* V2N (divanadium nitride) [P-31m], Rh_V, rich limits set by the pure elements or spontaneous vacancies, ignoring other compounds: PBEsol on r2SCAN geometries (remark: not checked against measurements) solution energy (V-rich, Rh from bulk Rh) 2.32 eV, solution energy (N-rich, Rh from bulk Rh) 0.63 eV